Computed values

[DFT (PBEsol)] SnSiC2 [P3m1], +2.4% (0001) biaxial strain, out-of-plane dimension fixed: average electron effective mass = 0.37 m₀